DFT (PBEsol) gives kesterite CZTSe (+2% equibiaxial strain in (001)) a strain energy E_s of 3.930 meV atom⁻¹ and a ⟨σ_∥⟩ (tension positive) of 1.376 GPa.
vdW-DF3-opt2 gives NbAs (niobium arsenide) (space group I4_1md, No. 109) (-1% equibiaxial strain in (110)) a strain energy E_s of 4.651 meV atom⁻¹ and a ⟨σ_∥⟩ (tension positive) of -4.028 GPa.
DFT (PBEsol) predicts that Br3 Ca3 P1 (space group Pm-3m, No. 221) (-1% [001] uniaxial strain) has a strain energy E_s of 0.906 meV atom⁻¹ and a tension-positive uniaxial stress of -0.981 GPa.
EAM (force field) predicts that Cu2 Fe1 Pd1 (space group P4mm, No. 99) (+1% [100] uniaxial strain) has a strain energy E_s of 0.109 meV atom⁻¹ and a tension-positive uniaxial stress of 0.263 GPa.
optB88-vdW gives 2H-WS2 (space group P63/mmc) (+2% uniaxial strain along [11-20]) a strain energy E_s of 4.808 meV atom⁻¹ and a tension-positive uniaxial stress of 4.079 GPa.
GFN1-xTB (tight binding) gives open-framework silicon (Si24) (space group Cmcm, No. 63) (strained +2.25% in shear between [010] and [001]) a strain energy E_s of 0.829 meV atom⁻¹ and a shear stress of 0.499 GPa.
PET-MAD-S 1.6+D3(BJ) (machine-learned potential) predicts that B1 Be2 F2 Fr1 O3 (space group R32, No. 155) (+2% equibiaxial strain in (0001)) has a strain energy E_s of 7.174 meV atom⁻¹ and a ⟨σ_∥⟩ (tension positive) of 4.051 GPa.
DFT (PBEsol) predicts that Br6 Ge1 Rb1 Sb1 (space group P312, No. 149) (-1% [0001] uniaxial strain) has a strain energy E_s of 0.058 meV atom⁻¹ and a tension-positive uniaxial stress of -0.051 GPa.